Simulation summary

[r2SCAN, against HSE06's band edges] X2-scandium oxyorthosilicate, Mg interstitial: position of the defect's donor level below E_CBM = 0.72 eV, deepest defect transition level, from the nearer of the VBM and CBM = 1.06 eV
[r2SCAN meta-GGA] Ni23B6 [Fm-3m]: calculated density = 8.51 g/cm3, decomposition energy (negative if stable) = 29 meV per atom, cohesive energy of the solid = 5.14 eV/atom, density of states at the Fermi level = 0.74 per eV per atom
[r2SCAN meta-GGA] Ca8N [Fm-3m]: magnetization M = 0.10 μB/atom
[r2SCAN+rVV10] InGaS3 [Cmc21]: magnetization M = 0.00 μB/atom
[r2SCAN+rVV10] AgCuHgSnTe4 [I-4], (103) slab: surface energy per unit area = 0.46 J/m2
[r2SCAN meta-GGA] Sr16Sc15SbO40 [Cm]: calculated density = 4.46 g/cm3, decomposition energy (negative if stable) = 104 meV per atom, cohesive energy of the solid = 6.16 eV/atom
[r2SCAN meta-GGA] LaRhIn2 [Cmcm], (112) slab: work function = 3.74 eV
[r2SCAN meta-GGA] ordered MgTe0.75S0.25 [Pmm2]: B0 = 41 GPa
[r2SCAN meta-GGA] Sc2VTe4 [C2/m]: calculated density = 5.57 g/cm3, decomposition energy (negative if stable) = -8 meV per atom, cohesive energy of the solid = 4.34 eV/atom
[r2SCAN+rVV10] Cu4TiS4 [I-42m]: formation energy from the elements = -0.72 eV/atom
[r2SCAN+U] rhodonite (manganese metasilicate): calculated density = 3.74 g/cm3, decomposition energy (negative if stable) = -4 meV per atom; vs observed: density = 3.6 g/cm³ (rhodonite, specific gravity, natural gem mineral)
[r2SCAN meta-GGA] Rb3Ta(O2)4 [I-42m]: calculated density = 4.67 g/cm3, decomposition energy (negative if stable) = 97 meV per atom, cohesive energy of the solid = 4.31 eV/atom
[r2SCAN meta-GGA] AgMo6S8 Chevrel phase: volume = 18.3 A^3/atom
[r2SCAN+U] olivine MgFeSiO4: calculated density = 3.83 g/cm3, decomposition energy (negative if stable) = 2 meV per atom
[r2SCAN+rVV10] Sc3GeS2 [Immm], (105) surface: surface energy per unit area = 1.04 J/m2
[r2SCAN+rVV10] BiCuO2 [P21/m]: calculated density = 8.03 g/cm3, decomposition energy (negative if stable) = 62 meV per atom, cohesive energy of the solid = 4.07 eV/atom